formula & symmetry & system & method & result \\
\hline
monoclinic HfO2 & P21/c & interstitial C, charge +1, C1 symmetry, atom: the defect's C, with 2 O and 2 Hf as neighbours & r2SCAN & on-site force constant (stiffest axis, with all other atoms held) 34.3 eV/Å²; on-site force constant (middle axis, with all other atoms held) 23.5 eV/Å²; on-site force constant (softest axis, with all other atoms held) 8.45 eV/Å² \\
β-silicon nitride & - & V$_{\mathrm{N}}$-Mg$_{\mathrm{Si}}$ associate, charge +1, Cs symmetry, atom: the defect's Mg, with 3 N as neighbours & r2SCAN & on-site force constant (stiffest axis, with all other atoms held) 23.8 eV/Å²; on-site force constant (middle axis, with all other atoms held) 19.8 eV/Å²; on-site force constant (softest axis, with all other atoms held) 3.65 eV/Å² \\
HZO & No. 7 & H$_{\mathrm{i}}$-F$_{\mathrm{O}}$ associate, polar orthorhombic phase, Hf and Zr in alternate (001) planes, charge 0, at a 3-fold site of O, C1 symmetry, atom: the defect's H, with 1 Hf, 1 F, 1 Zr and 4 O as neighbours & r2SCAN & on-site force constant (stiffest axis, with all other atoms held) 8.87 eV/Å²; on-site force constant (middle axis, with all other atoms held) 5.26 eV/Å²; on-site force constant (softest axis, with all other atoms held) 3.84 eV/Å²; harmonic zero-point energy with H less that with D 67 meV \\
4H-silicon carbide & No. 186 & Si$_{\mathrm{C}}$-C$_{\mathrm{Si}}$ associate, 4H polytype, charge 0, Cs symmetry, atom: the defect's Si, with 1 C and 3 Si as neighbours & r2SCAN & on-site force constant (stiffest axis, with all other atoms held) 30.2 eV/Å²; on-site force constant (middle axis, with all other atoms held) 24.9 eV/Å²; on-site force constant (softest axis, with all other atoms held) 24.8 eV/Å² \\